{"compound": "fluorinated m-HfO2(-111) slab with 18.3 F atoms per nm² of surface", "system": "surface Hf atom (bonded to 4 F and 4 O; 2.2 Å below the adsorbate-free surface's top heavy atom) beside intact adsorbed NH3, surface concentration Γ = 0.76 nm⁻²", "method": "PBEsol ΔSCF on r²SCAN+rVV10 geometries", "remark": "its lab check passed, but had no case like this; the surface is metastable, as it has a lower form; its calibration, in a metal, may not carry over; a bond of the surface opens; less sure for a transition metal in a compound", "binding energy Eb of the hafnium 4f7/2 level with respect to the vacuum level of the surface without adsorbates (calibrated to one measured line) [eV]": 24.32}